Calculated properties

| Crystal | Symmetry | Theory | Remark | Result |
|---|---|---|---|---|
| LuY2ScCl6 | Cm, #8 | r²SCAN | - | electronic permittivity 6.54 |
| Ti3Nb3HgIn | P4mm, #99 | r²SCAN | - | net magnetic moment 0.00 μB per atom |
| FeIr3 | Pm-3m, #221 | r²SCAN | - | net magnetic moment 0.00 μB per atom |
| beta-LuBO3 | - | HSE06 | without LO-TO splitting | highest zone-center phonon frequency 1269 cm⁻¹ |
| Zr3P2Te | R-3m, #166 | PBEsol | - | volume 19.8 Å³ per atom |
| VMnCo2 | Fm-3m | r²SCAN | - | formation energy -0.21 eV per atom |
| YOTeI | P4/nmm, #129 | r2SCAN+rVV10 | - | width of the clear window above the lowest plasmon 0.08 eV; width of the hyperbolic range of photon energy 0.95 eV; chroma C* 7; lightness L* 60; redness a* -5; yellowness b* 6 |
| KAlSn | P4/nmm, #129 | PBEsol | - | phonon-limited resistivity at 300 K along the best direction 34.68 μΩ cm; ratio of the highest to the lowest resistivity by direction 120.23; phonon-limited resistivity at 77 K by Ziman's formula 10.17 μΩ cm; rise of the phonon-limited resistivity with temperature at 300 K 0.352 % per K; Drude lifetime of the electrons at 300 K 11.9 fs; plasma energy in PBEsol 2.82 eV |
| HfNbTe | P4/nmm, #129 | optB88-vdW | - | density 9.42 g/cm³; states at Fermi level 0.78 per eV per atom |
| PtInSn | F-43m | r2SCAN+rVV10 | - | volume 21.9 Å³ per atom |
| SrCaRhH6 | F-43m, #216 | r²SCAN | - | phonon-limited resistivity at 300 K along the best direction in r2SCAN 17.41 μΩ cm; ratio of the highest to the lowest resistivity by direction in r2SCAN 1; phonon-limited resistivity at 77 K by Ziman's formula in r2SCAN 1.83 μΩ cm; rise of the phonon-limited resistivity with temperature at 300 K in r2SCAN 0.523 % per K; Drude lifetime of the electrons at 300 K in r2SCAN 33.9 fs; plasma energy in r2SCAN 2.88 eV |
| Zr2RhH | I4/mcm, #140 | r²SCAN | - | net magnetic moment 0.00 μB per atom |